Computed values

DFT-r2SCAN gives Zn2PbSiAs4 [I-4] a modulus of elasticity in shear of 37 GPa and an elastic modulus of 92 GPa.
DFT-r2SCAN predicts that LaIrIn2 [Cmcm] has a modulus of elasticity in shear of 28 GPa and an elastic modulus of 76 GPa.
DFT-r2SCAN gives Ta4MoAs4 [I4/m] a modulus of elasticity in shear of 81 GPa and an elastic modulus of 204 GPa.
DFT-r2SCAN gives Ge2Te3 [C2/m] a modulus of elasticity in shear of 3 GPa and an elastic modulus of 8 GPa.